We ran optB88-vdW//r2SCAN+rVV10 on the reaction O-H* + SnCl4 → O-SnCl3* + HCl on a-SiO$_2$ slab with 4.1 surface OH per nm² (surface cell area 1.45 nm²) (remark: r2SCAN+rVV10 missed its lab check on barriers; a lower path may exist; one patch of a glass that a learned potential made; the slab has a lower form) and found that its activation barrier (from the adsorbed state) is 0.89 eV and its transition-state energy (relative to the separated reactants) is 0.02 eV.